r2SCAN run on Zr-Ir-Ga compound ZrIrGa [Pnma] finished: mean imaginary part of the interband dielectric function from 800 to 2500 nm = 39
r2SCAN run on lanthanum rhodium gallium silicide LaRhGa2Si [Imm2] finished: mean imaginary part of the interband dielectric function from 800 to 2500 nm = 31